Calculated properties

dipolar dissociation (DD) channel e⁻ + MnF3 → F⁻ + [MnF2]⁺ + e⁻ (gas phase) by ωB97M-V//ωB97X-D3(BJ) (remark: not checked against measurements) => thermochemical threshold at 0 K 10.94 eV
NbSi2 in P6222, oxygen atoms inserted at random interstitial positions, concentration of 3.2 per 100 host sites by DFT-PBEsol => atomic RMSD from ideal lattice sites 0.12 Å, largest principal strain against the perfect crystal at equal volume (in any cell, uncertain by up to 2 points) 0.4 %, average number of Si neighbors per interstitial atom 2, average number of Nb neighbors per interstitial atom 0.1
the reaction CH3OH* + F* → CH3O* + HF* on Ru(0001) by harmonic transition-state theory on r²SCAN+rVV10//rev-vdW-DF2 (remark: the same calculation in rev-vdW-DF2 missed its lab check on barriers) => log10 of the reverse reaction rate per site in s⁻¹ at unit coverages and 300 °C 11.8
amorphous SiO2 surface at a coverage of 4.1 OH per nm², surface O atom (bonded to Si, and to Si of the adsorbate; 0.4 Å below the adsorbate-free surface's top heavy atom) beside the adsorbed product of the step O-H* + SiH2(NEt2)2 → O-SiH2(NEt2)* + HNEt2, adsorption density 0.69 nm⁻² by HSE06 ΔSCF on r²SCAN+rVV10 geometries (remark: its lab check passed, but had no case like this; one small patch, and a learned potential made the glass; the surface is metastable, as it has a lower form; the product may have lower forms) => O 1s XPS peak position on a binding-energy scale zeroed at the adsorbate-free surface's vacuum level and calibrated with one measured line 538.08 eV, O 1s core-level shift with respect to the substrate line -0.09 eV